Computed values

According to rev-vdW-DF2, the reaction iPr-amd* → CH3CH(CH3)NC(CH2)NCH(CH3)CH3* + H* on Co/Si-terminated CoSi2(110) (iPr-amd: N,N'-diisopropylacetamidinate) (remark: not checked against measurements) has a reaction energy relative to isolated adsorbed species, without coadsorbate interactions of 0.39 eV.
According to rev-vdW-DF2, Br transfer from adsorbed SiBr2CH3 to the Mo/Si-terminated tetragonal MoSi2(110) surface to give SiBrCH3* and Br* (remark: not checked against measurements) has a reaction energy relative to isolated adsorbed species, without coadsorbate interactions of 0.14 eV.
According to HSE06-D3(BJ)//r²SCAN+rVV10, the reaction O-Ru(C5H5)* + O3 → O-Ru(C5H5O3)* (oxidant's insertion; following O-H* + RuCp2 → O-Ru(C5H5)* + CpH; the grafted Ru is bonded to one O and one OH of the surface) on α-cristobalite SiO2(101) with 4.9 single silanols per nm² (1.63 nm² cell) (remark: not checked against measurements) has a reaction energy relative to the separated reactants of -1.45 eV.
At the r²SCAN+rVV10//rev-vdW-DF2 level, the Langmuir–Hinshelwood step Al(CH3)3Cl* + Rh(PF3)2* → Rh(CH3)(PF3)2* + Al(CH3)2Cl* on Rh(100) (remark: this method puts whole depositions too far uphill; a ligand is bound by another atom than usual; a bond is so stretched that an adsorbate may be little more than its pieces) shows a reaction energy relative to isolated adsorbed species, without coadsorbate interactions of -1.44 eV.
At the r²SCAN+rVV10//rev-vdW-DF2 level, the reaction Al(C2H5)* → Al* + C2H5* on Al/Cu-terminated θ-CuAl2(101) (remark: this method puts whole depositions too far uphill) shows a reaction energy relative to isolated adsorbed species, without coadsorbate interactions of -0.01 eV.
At the r²SCAN+rVV10//rev-vdW-DF2 level, Al(CH3)3_ads → Al(CH3)2_ads + CH3_ads on the Al/Rh-terminated (110) face of RhAl (areal density of preadsorbed Rh = 15.8 nm⁻²) (supercell area of 1.01 nm²) (remark: this method puts whole depositions too far uphill; a bond is so stretched that an adsorbate may be little more than its pieces; an adsorbed state may be short-lived; it may split as it lands) shows a reaction energy relative to isolated adsorbed species, without coadsorbate interactions of -0.18 eV.
According to RPBE//rev-vdW-DF2, the reaction SiH2Cl2* → SiH2Cl* + Cl* on Ru/Si-terminated CsCl-type RuSi(110) precovered with 7.2 Cl per nm² (supercell area of 0.97 nm²) (remark: not checked against measurements; the layer rearranges into a higher form than its reference, and a lower one may exist) has a reaction energy relative to isolated adsorbed species, without coadsorbate interactions of 0.06 eV.
According to r²SCAN+rVV10//rev-vdW-DF2, the reaction Al(dmap)I2* → AlI2* + dmap* on Al-terminated Ni2Al3(10-11) (dmap: 1-dimethylamino-2-propoxide) (remark: this method puts whole depositions too far uphill) has a reaction energy relative to isolated adsorbed species, without coadsorbate interactions of -0.22 eV.
At the RPBE//rev-vdW-DF2 level, Hf(NH)F2(ad) → Hf(HF)NF(ad) on HfN(100) (Hf/N-terminated) (remark: this method puts whole depositions too far uphill) shows a reaction energy relative to isolated adsorbed species, without coadsorbate interactions of 2.67 eV.
At the HSE06-D3(BJ)//r²SCAN+rVV10 with a ωB97M-V cluster correction level, the etch step (*Ge)GeCl3 + *Ge-Cl → *Ge-*Ge + GeCl4(g), where the two that stay were already bonded before the step (GeCl4 leaving, with a neighbour's Cl; once the site has reacted with 2 HCl) on Ge(111):Cl with one Cl per top Ge (1.25 nm² supercell) (remark: r2SCAN+rVV10 missed its lab check on desorption; includes the strain of a crowded layer) shows a reaction energy with the separated products as the final state of 0.32 eV.
At the r²SCAN on r²SCAN+rVV10 geometries level, the reaction Si-O + CH3OH → Si-OCH3 + H-O of one molecule with one Si-O bond in p-OSG (SiCOH) with 2 CH3 per 3 Si (cell composition Si27C18O45H54) (attack on the Si of an SiO4 unit at one 1.61 Å bond chosen for a low saddle point, leaving O shared by 2 Si with a bridging angle of 148°) (remark: the same calculation in r2SCAN+rVV10 missed its lab check on reaction energies; the glass is a bond-switching model) shows an energy of reaction from the separated gas molecule and glass, negative when energetically favored of -0.02 eV.
According to rev-vdW-DF2, the reaction Ru(CH3CH(CH2)CH3)Cl(CO)3* → RuCl(CO)3* + CH3CH(CH2)CH3* on Al/Ru-terminated RuAl(110) (remark: this method puts whole depositions too far uphill; a ligand is bound by another atom than usual) has a reaction energy relative to isolated adsorbed species, without coadsorbate interactions of -0.35 eV.